La on the Ba site in Au5Ba in P6/mmm (1-in-6 replacement) was studied in r²SCAN, where its doped-site bond distance d_avg, averaged over the 18 nearest neighbours equals 3.531 angstrom and its volumetric strain based on volume per atom equals -0.936 %.